Ag5Zn4 (I4/mmm) was studied in r²SCAN, where its number of 4d electrons per silver atom in filled states equals 9.9, its occupied Ag 4d band centre relative to E_F equals -5.18 eV, its number of 3d electrons per zinc atom in filled states equals 10 and its occupied Zn 3d band centre relative to E_F equals -7.79 eV.
Sc6RuGa5 (Cmmm) was studied in r²SCAN, where its number of 3d electrons per scandium atom in filled states equals 1.9, its occupied Sc 3d band centre relative to E_F equals -2.13 eV, its number of 4d electrons per ruthenium atom in filled states equals 7.4, its occupied Ru 4d band centre relative to E_F equals -2.43 eV, its number of 4s electrons per gallium atom in filled states equals 1.2 and its occupied Ga 4s band centre relative to E_F equals -6.87 eV.
Within r²SCAN, Ca2Au9Zn2Sn (C222) is found to have a number of 5d electrons per gold atom in filled states of 9.8, an occupied Au 5d band centre relative to E_F of -4.69 eV, a number of 3d electrons per zinc atom in filled states of 10, an occupied Zn 3d band centre relative to E_F of -7.73 eV, a number of 5s electrons per tin atom in filled states of 1.6 and an occupied Sn 5s band centre relative to E_F of -8.08 eV.
Ti2Pd9Al (P4/mmm) was studied in r²SCAN, where its number of 3d electrons per titanium atom in filled states equals 2.6, its occupied Ti 3d band centre relative to E_F equals -2.52 eV, its number of 4d electrons per palladium atom in filled states equals 9.3, its occupied Pd 4d band centre relative to E_F equals -3.06 eV, its number of 3p electrons per aluminum atom in filled states equals 1.9 and its occupied Al 3p band centre relative to E_F equals -3.96 eV.